Relaxed structures from a DFT study of interstitial O near the interface of SiO2 on Si0.5Ge0.5(001) strained to Si

They can include metastable forms and reference structures, such as a clean host or a free molecule. Learned potentials proposed many of the starting structures, and made any amorphous part.

A periodic cell (Ge44H6O70Si89), relaxed in HSE06:
209
Lattice="10.8886 0 0 0 10.8886 0 0.5626 0.159 30.5215" pbc="T T T"
O 2.871 8.122 0.159
O 8.379 2.64 0.277
Si 1.7 7.056 0.616
Si 3.938 9.284 0.643
Si 1.31 1.181 0.734
Si 4.391 4.15 0.668
Si 9.125 9.073 0.73
Si 7.277 1.525 0.782
Si 7.5 7.304 0.763
Si 9.457 3.74 0.863
Si 2.788 5.37 1.897
Ge 5.616 8.171 1.945
Si 8.3 5.447 1.999
Ge 0.116 8.192 1.959
Si 2.791 10.81 2.023
Ge 5.699 2.757 2.055
Si 8.258 10.774 2.111
Ge 0.105 2.579 2.196
Ge 4.195 6.715 3.319
Ge 4.201 1.33 3.354
Si 1.525 4.035 3.401
Ge 9.699 6.741 3.421
Si 1.469 9.485 3.44
Si 7.007 4.101 3.473
Si 6.867 9.497 3.478
Ge 9.606 1.198 3.556
Si 2.847 8.102 4.745
Si 2.864 2.696 4.777
Si 8.293 2.688 4.843
Ge 0.142 5.329 4.844
Ge 5.518 5.346 4.824
Si 8.278 8.123 4.78
Ge 0.111 10.728 4.929
Ge 5.503 10.825 4.859
Ge 1.525 1.308 6.197
Ge 6.936 1.311 6.236
Si 4.155 3.991 6.237
Si 9.631 3.987 6.236
Ge 1.54 6.735 6.211
Ge 6.937 6.735 6.184
Si 4.125 9.432 6.203
Si 9.575 9.4 6.267
Ge 11.01 2.648 7.629
Ge 5.537 2.662 7.648
Si 2.816 5.318 7.634
Si 8.241 5.31 7.576
Ge 5.535 8.102 7.593
Ge 10.992 8.072 7.631
Si 2.796 10.765 7.593
Si 8.243 10.767 7.632
Ge 4.142 1.225 9.004
Ge 9.604 1.253 9.028
Si 1.48 3.977 9.04
Si 6.936 3.997 9.024
Ge 4.16 6.704 9.025
Ge 9.571 6.661 8.987
Si 1.467 9.45 9.009
Si 6.908 9.41 9.014
Si 2.834 2.626 10.399
Si 8.246 2.633 10.414
Ge 5.562 5.32 10.438
Ge 10.898 5.252 10.409
Si 2.787 8.101 10.388
Si 8.257 8.059 10.383
Ge 5.481 10.682 10.411
Ge 10.971 10.738 10.451
Ge 6.903 1.182 11.748
Ge 1.388 6.712 11.716
Ge 1.516 1.243 11.819
Si 4.168 3.952 11.79
Si 9.558 9.366 11.808
Si 9.532 3.948 11.875
Ge 6.96 6.707 11.86
Si 4.109 9.364 11.858
Si 2.753 5.337 13.033
Ge 5.536 2.544 13.162
Ge 10.973 2.605 13.194
Ge 10.895 8.009 13.226
Si 8.175 10.652 13.17
Si 8.219 5.295 13.326
Ge 5.525 8.047 13.265
Si 2.787 10.704 13.257
Ge 9.587 1.104 14.485
Si 1.47 4.05 14.467
Ge 4.093 6.568 14.533
Ge 4.143 1.207 14.645
Si 6.88 3.855 14.628
Si 1.427 9.312 14.595
Si 6.844 9.426 14.7
Ge 9.566 6.67 14.789
Ge 4.891 4.584 15.709
Si 3.074 2.989 15.777
Si 8.393 2.576 15.9
Si 2.87 8.053 15.949
Si 10.943 10.652 15.907
Ge 11.172 5.354 16.07
Si 8.177 8.124 16.133
Ge 5.598 10.878 16.159
O 1.11 0.794 16.615
Si 10.126 3.549 17.155
O 2.47 2.763 17.332
Si 4.038 9.52 17.342
Si 7.3 1.206 17.411
Si 1.863 6.574 17.427
Si 9.361 9.728 17.376
Si 0.997 2.072 17.604
Si 4.631 5.333 17.855
O 5.471 6.693 17.854
H 3.032 10.44 17.939
O 8.355 10.928 17.919
O 3.045 5.656 18.098
Ge 7.093 7.466 18.207
H 9.653 3.926 18.501
O 1.111 7.334 18.65
O 6.826 2.169 18.652
O 9.895 8.953 18.726
O 5.165 4.263 18.941
O 0.651 1.459 19.071
Si 5.387 8.817 19.085
Si 6.463 3.495 19.509
Si 10.696 7.757 19.48
O 7.721 4.534 19.578
O 9.756 6.435 19.619
Si 8.185 6.074 19.861
O 5.677 10.232 19.856
O 4.848 7.786 20.25
Si 11.118 1.442 20.631
O 11.171 8.328 20.912
O 9.513 1.388 20.979
O 6.043 3.044 20.99
O 0.822 2.812 21.213
O 0.836 10.955 21.261
O 7.947 6.375 21.436
Si 5.676 10.632 21.417
O 3.417 3.228 21.519
O 4.631 0.931 21.685
O 7.162 0.248 21.754
Si 4.806 2.52 21.885
Si 4.739 7.861 21.857
Si 11.031 9.62 21.875
O 1.738 5.185 21.956
Si 8.712 0.469 22.07
Si 1.935 3.564 22.092
O 9.45 9.917 22.079
O 3.212 7.487 22.224
O 5.196 9.355 22.299
O 5.69 6.797 22.603
Si 7.178 6.231 22.848
Si 2.454 6.253 22.938
O 7.139 4.684 23.329
O 0.807 9.301 23.299
O 5.235 2.801 23.411
O 8.78 1.124 23.543
O 1.688 2.997 23.578
O 3.56 5.378 23.73
O 1.407 6.847 24.002
O 7.886 7.121 23.988
H 2.148 3.373 24.333
Si 6.298 3.659 24.261
Si 0.773 8.239 24.51
Si 8.138 1.272 25.012
O 10.168 7.914 24.972
O 7.245 2.623 25.055
O 5.449 4.545 25.316
Si 3.981 5.207 25.267
Si 8.728 7.342 25.345
O 7.253 10.841 25.406
O 1.583 8.851 25.744
O 2.831 4.221 25.86
O 9.37 1.46 26.035
O 4.006 6.647 25.968
O 8.834 5.908 26.101
O 5.515 8.842 26.223
O 8.048 8.461 26.298
Si 6.931 9.621 26.44
H 2.937 10.809 26.573
O 0.798 2.693 26.653
Si 4.596 7.74 26.998
Si 2.254 9.588 27.009
Si 2.056 3.583 27.126
Si 10.2 2.255 27.158
O 9.416 3.64 27.501
Si 9.004 5.212 27.552
O 3.347 8.545 27.637
O 3.113 2.643 27.894
O 6.905 10.262 27.925
O 5.261 4.201 27.979
O 1.599 4.798 28.069
O 5.453 6.89 28.091
O 1.108 9.98 28.084
O 5.364 1.496 28.316
O 7.602 5.335 28.334
O 10.173 6.045 28.324
O 10.381 1.207 28.387
Si 4.555 2.864 28.575
Si 6.031 5.477 28.642
Si 6.146 0.267 29.03
Si 0.601 5.515 29.106
Si 11.013 10.77 29.092
O 9.899 9.739 29.678
O 1.447 6.69 29.811
H 7.76 7.229 29.857
O 5.112 10.217 29.852
O 7.248 0.928 29.993
H 2.484 2.199 30.25
O 4.388 3.169 30.152
O 10.969 4.426 30.168
O 5.778 5.387 30.247
O 0.91 0.307 30.431

A periodic cell (Ge44H6O70Si89, charge +1, net moment 1 μB), relaxed in HSE06:
209
Lattice="10.8886 0 0 0 10.8886 0 0.5626 0.159 30.5215" pbc="T T T"
O 2.867 8.127 0.162
O 8.379 2.642 0.278
Si 1.696 7.057 0.601
Si 3.938 9.288 0.629
Si 1.304 1.177 0.717
Si 4.388 4.151 0.651
Si 7.495 7.3 0.749
Si 9.12 9.074 0.712
Si 7.276 1.524 0.769
Si 9.461 3.742 0.85
Si 2.789 5.373 1.893
Ge 5.614 8.17 1.937
Ge 5.694 2.756 2.046
Si 8.299 5.448 1.994
Ge 0.11 8.193 1.95
Si 2.79 10.814 2.016
Si 8.261 10.773 2.106
Ge 0.11 2.581 2.187
Ge 4.2 1.332 3.344
Ge 4.194 6.719 3.308
Si 1.526 4.036 3.39
Ge 9.698 6.742 3.412
Si 1.467 9.485 3.422
Ge 9.609 1.202 3.542
Si 7.003 4.099 3.457
Si 6.866 9.496 3.465
Si 2.844 8.103 4.746
Si 2.862 2.696 4.777
Si 8.29 2.689 4.843
Ge 0.142 5.33 4.84
Ge 5.519 5.35 4.821
Si 8.277 8.123 4.781
Ge 0.112 10.727 4.926
Ge 5.502 10.826 4.854
Ge 1.523 1.305 6.19
Ge 6.934 1.308 6.229
Si 4.157 3.995 6.227
Si 9.632 3.989 6.227
Ge 1.538 6.732 6.205
Ge 6.937 6.734 6.179
Si 4.126 9.435 6.194
Si 9.575 9.402 6.258
Ge 11.006 2.647 7.633
Si 2.818 5.319 7.64
Si 8.243 5.311 7.582
Ge 5.531 8.101 7.597
Ge 10.991 8.072 7.635
Si 2.799 10.765 7.6
Si 8.244 10.768 7.638
Ge 5.536 2.663 7.651
Ge 4.142 1.227 9.003
Ge 9.604 1.254 9.029
Si 1.481 3.976 9.036
Si 6.936 3.995 9.021
Ge 4.16 6.705 9.026
Ge 9.571 6.665 8.987
Si 1.467 9.448 9.007
Si 6.908 9.408 9.011
Si 2.832 2.625 10.41
Si 8.245 2.633 10.426
Ge 5.564 5.32 10.447
Ge 10.901 5.255 10.417
Si 2.786 8.1 10.4
Si 8.253 8.057 10.395
Ge 5.483 10.684 10.418
Ge 10.973 10.738 10.46
Ge 1.389 6.711 11.724
Ge 1.516 1.241 11.825
Ge 6.904 1.18 11.753
Si 4.17 3.95 11.794
Si 9.56 9.366 11.811
Si 9.533 3.951 11.878
Ge 6.96 6.704 11.867
Si 4.112 9.365 11.861
Si 2.756 5.337 13.045
Ge 5.537 2.542 13.175
Ge 10.971 2.604 13.205
Ge 10.893 8.007 13.239
Si 8.176 10.651 13.18
Si 8.222 5.296 13.34
Ge 5.525 8.046 13.278
Si 2.789 10.703 13.269
Ge 9.585 1.104 14.493
Si 1.469 4.05 14.474
Ge 4.094 6.568 14.544
Si 6.882 3.854 14.637
Si 1.429 9.31 14.602
Ge 4.144 1.205 14.654
Si 6.848 9.424 14.71
Ge 9.565 6.67 14.803
Ge 4.892 4.584 15.719
Si 3.074 2.988 15.786
Si 8.397 2.577 15.912
Si 10.945 10.653 15.915
Si 2.872 8.054 15.96
Ge 11.175 5.353 16.083
Si 8.176 8.125 16.149
Ge 5.601 10.878 16.17
O 1.113 0.805 16.601
Si 10.129 3.549 17.167
O 2.473 2.762 17.337
Si 4.04 9.522 17.35
Si 7.302 1.207 17.424
Si 1.867 6.575 17.441
Si 9.366 9.729 17.389
Si 1 2.068 17.612
O 5.477 6.689 17.845
Si 4.636 5.332 17.868
H 3.03 10.448 17.93
O 8.357 10.928 17.923
O 3.049 5.653 18.102
Ge 7.092 7.465 18.223
H 9.652 3.928 18.511
O 6.827 2.171 18.656
O 1.114 7.337 18.656
O 9.901 8.953 18.732
O 5.169 4.262 18.948
O 0.648 1.44 19.066
Si 5.387 8.824 19.095
Si 6.467 3.495 19.522
Si 10.7 7.757 19.492
O 7.726 4.533 19.58
O 9.759 6.434 19.617
Si 8.192 6.07 19.872
O 5.678 10.239 19.858
O 4.843 7.787 20.247
Si 11.121 1.437 20.633
O 11.174 8.328 20.921
O 9.517 1.385 20.978
O 6.049 3.041 20.999
O 0.829 2.814 21.192
O 0.843 10.954 21.265
O 7.955 6.374 21.442
Si 5.679 10.633 21.424
O 3.422 3.23 21.513
O 4.634 0.931 21.692
O 7.167 0.244 21.755
Si 4.806 2.52 21.891
O 1.74 5.185 21.95
Si 4.737 7.859 21.857
Si 11.038 9.622 21.884
Si 8.717 0.469 22.074
Si 1.937 3.564 22.081
O 9.457 9.919 22.088
O 3.21 7.488 22.222
O 5.199 9.351 22.297
O 5.688 6.79 22.593
Si 7.175 6.229 22.85
Si 2.454 6.252 22.934
O 7.14 4.683 23.33
O 0.817 9.302 23.307
O 5.231 2.804 23.417
O 8.782 1.13 23.543
O 1.685 2.99 23.564
O 3.563 5.379 23.724
O 1.409 6.843 24.003
O 7.873 7.124 23.992
H 2.146 3.362 24.32
Si 6.298 3.66 24.265
Si 0.773 8.234 24.511
Si 8.135 1.273 25.011
O 10.166 7.909 24.963
O 7.243 2.624 25.06
O 5.451 4.55 25.319
Si 3.981 5.207 25.261
Si 8.726 7.343 25.342
O 7.251 10.84 25.399
O 1.573 8.84 25.755
O 2.833 4.218 25.852
O 9.363 1.453 26.042
O 4 6.645 25.969
O 8.831 5.907 26.099
O 5.517 8.839 26.214
O 8.052 8.461 26.3
Si 6.933 9.618 26.429
O 0.795 2.691 26.645
H 2.932 10.809 26.562
Si 4.596 7.741 26.99
Si 2.256 9.586 27.006
Si 2.053 3.58 27.113
Si 10.198 2.255 27.153
O 9.418 3.64 27.505
Si 9.001 5.211 27.546
O 3.354 8.551 27.639
O 3.106 2.641 27.89
O 6.903 10.26 27.917
O 5.256 4.202 27.979
O 1.597 4.795 28.06
O 5.453 6.893 28.09
O 1.121 9.982 28.096
O 5.363 1.5 28.317
O 7.601 5.332 28.336
O 10.166 6.045 28.327
O 10.387 1.212 28.391
Si 4.548 2.865 28.566
Si 6.03 5.479 28.631
Si 6.147 0.268 29.016
Si 0.6 5.514 29.092
Si 11.012 10.77 29.084
O 9.893 9.737 29.666
O 1.447 6.689 29.802
H 7.757 7.222 29.845
O 5.114 10.221 29.849
O 7.249 0.922 29.988
O 4.375 3.169 30.148
H 2.473 2.186 30.222
O 10.977 4.431 30.168
O 5.777 5.389 30.242
O 0.889 0.298 30.445

A periodic cell (Ge44H6O69Si89), relaxed in r2SCAN:
208
Lattice="10.8886 0 0 0 10.8886 0 0.5626 0.159 30.5215" pbc="T T T"
O 2.857 8.138 0.138
O 8.377 2.647 0.262
Si 1.683 7.071 0.6
Si 3.928 9.301 0.623
Si 1.298 1.215 0.731
Si 4.384 4.143 0.665
Si 7.486 7.317 0.75
Si 9.115 9.08 0.729
Si 7.272 1.533 0.778
Si 9.449 3.756 0.852
Si 2.776 5.377 1.882
Ge 5.605 8.193 1.935
Si 8.296 5.464 1.991
Ge 0.113 8.207 1.957
Si 2.794 10.841 2.007
Ge 5.702 2.772 2.057
Si 8.257 10.787 2.111
Ge 0.094 2.607 2.197
Ge 4.187 6.73 3.306
Ge 4.202 1.349 3.356
Si 1.518 4.055 3.404
Ge 9.695 6.756 3.421
Si 1.469 9.512 3.427
Si 7.006 4.12 3.472
Si 6.86 9.513 3.477
Ge 9.603 1.218 3.556
Si 2.848 8.126 4.737
Si 2.866 2.718 4.78
Si 8.296 2.71 4.848
Ge 5.52 5.373 4.821
Si 8.278 8.142 4.785
Ge 0.142 5.354 4.85
Ge 0.117 10.754 4.926
Ge 5.505 10.847 4.863
Ge 1.526 1.332 6.202
Ge 6.938 1.335 6.24
Si 4.163 4.019 6.239
Si 9.636 4.01 6.244
Ge 1.543 6.766 6.212
Ge 6.936 6.758 6.193
Si 4.127 9.454 6.206
Si 9.582 9.426 6.267
Ge 11.017 2.674 7.64
Si 8.248 5.337 7.588
Si 2.827 5.354 7.637
Ge 5.539 8.131 7.603
Ge 10.999 8.104 7.638
Si 2.802 10.793 7.602
Si 8.253 10.796 7.638
Ge 5.547 2.694 7.654
Ge 4.15 1.259 9.007
Ge 9.613 1.278 9.043
Si 1.491 4.012 9.041
Si 6.949 4.02 9.041
Ge 4.169 6.736 9.043
Ge 9.581 6.694 8.996
Si 6.914 9.442 9.022
Si 1.473 9.478 9.024
Si 2.848 2.665 10.404
Si 8.264 2.658 10.44
Ge 10.916 5.287 10.416
Si 2.797 8.135 10.412
Si 8.265 8.091 10.393
Ge 5.494 10.726 10.418
Ge 5.582 5.354 10.454
Ge 10.982 10.768 10.471
Ge 1.396 6.74 11.741
Ge 6.912 1.211 11.777
Ge 1.531 1.288 11.825
Si 4.186 3.989 11.803
Si 9.563 9.396 11.826
Si 9.566 3.981 11.89
Ge 6.987 6.736 11.881
Si 4.126 9.416 11.869
Si 2.772 5.371 13.055
Ge 5.558 2.594 13.186
Ge 11.007 2.646 13.221
Ge 10.887 8.031 13.248
Si 8.187 10.681 13.203
Ge 5.547 8.095 13.264
Si 2.812 10.773 13.272
Si 8.267 5.331 13.351
Ge 9.596 1.155 14.499
Si 1.514 4.08 14.508
Ge 4.109 6.636 14.534
Si 6.913 3.905 14.646
Si 1.417 9.375 14.565
Ge 4.17 1.271 14.682
Si 6.868 9.426 14.736
Ge 9.596 6.693 14.86
Ge 4.963 4.698 15.753
Si 8.417 2.617 15.94
Si 3.131 3.061 15.851
Si 2.852 8.133 15.921
Si 10.915 10.664 15.905
Ge 0.366 5.381 16.14
Si 8.103 8.057 16.227
Ge 5.622 10.908 16.172
O 1.096 0.798 16.622
Si 10.164 3.578 17.2
Si 4.012 9.587 17.328
Si 7.328 1.209 17.433
O 2.486 2.774 17.381
Si 9.345 9.689 17.403
Si 1.992 6.646 17.47
Si 1.008 2.066 17.63
Si 4.948 5.546 17.882
O 8.366 10.915 17.944
H 3.015 10.499 17.954
O 3.358 5.96 18.104
Ge 6.816 7.149 18.13
H 9.701 3.942 18.553
O 6.848 2.15 18.688
O 1.171 7.284 18.721
O 10.015 9.004 18.738
O 5.285 4.341 18.927
Si 5.324 8.715 19.022
O 0.678 1.413 19.085
Si 6.519 3.49 19.541
O 9.702 6.472 19.543
Si 10.718 7.743 19.485
O 7.811 4.473 19.68
O 5.801 10.079 19.803
Si 8.15 6.07 19.851
O 4.667 7.738 20.177
Si 11.114 1.371 20.637
O 9.502 1.301 20.95
O 6.024 3.027 20.992
O 11.161 8.249 20.956
O 0.789 2.74 21.253
O 0.838 10.885 21.273
O 7.949 6.407 21.435
Si 5.701 10.539 21.353
O 3.394 3.138 21.513
O 4.652 0.854 21.561
O 7.161 0.174 21.764
Si 4.65 7.795 21.795
Si 4.797 2.438 21.855
Si 11.038 9.554 21.906
O 1.716 5.113 21.952
Si 8.714 0.404 22.07
Si 1.922 3.492 22.107
O 9.456 9.854 22.121
O 3.135 7.451 22.233
O 5.168 9.274 22.229
O 5.608 6.691 22.473
Si 7.105 6.186 22.799
Si 2.412 6.189 22.94
O 7.094 4.626 23.254
O 0.834 9.242 23.329
O 5.226 2.69 23.394
O 8.79 1.1 23.525
O 1.698 2.939 23.604
O 3.546 5.328 23.711
O 1.367 6.756 24.025
O 7.698 7.078 24.009
Si 6.281 3.599 24.217
H 2.169 3.323 24.351
Si 0.705 8.147 24.509
O 10.056 7.835 24.818
Si 8.147 1.249 24.996
O 7.254 2.602 25.032
Si 3.985 5.178 25.248
O 5.444 4.494 25.278
Si 8.637 7.293 25.306
O 7.26 10.816 25.386
O 1.415 8.704 25.831
O 2.834 4.208 25.865
O 4.03 6.632 25.928
O 9.375 1.437 26.028
O 8.781 5.864 26.072
O 5.498 8.852 26.216
O 8.031 8.427 26.296
Si 6.93 9.607 26.432
H 2.848 10.705 26.427
O 0.789 2.696 26.655
Si 4.588 7.731 26.976
Si 2.19 9.521 26.989
Si 2.053 3.577 27.132
Si 10.191 2.247 27.155
O 9.391 3.623 27.496
Si 8.982 5.197 27.534
O 3.319 8.512 27.611
O 3.104 2.624 27.899
O 6.924 10.256 27.916
O 5.236 4.208 27.965
O 1.612 4.803 28.073
O 5.447 6.894 28.08
O 1.126 9.994 28.114
O 5.379 1.496 28.281
O 7.592 5.328 28.34
O 10.167 6.041 28.277
O 10.373 1.211 28.395
Si 4.555 2.855 28.564
Si 6.017 5.478 28.635
Si 6.152 0.267 29.01
Si 0.589 5.528 29.085
Si 11.009 10.778 29.105
O 9.89 9.742 29.675
O 1.416 6.72 29.792
H 7.745 7.249 29.841
O 5.101 10.218 29.819
O 7.243 0.929 29.988
O 4.411 3.14 30.15
O 10.953 4.438 30.148
H 2.432 2.242 30.227
O 5.759 5.392 30.241
O 0.888 0.324 30.455
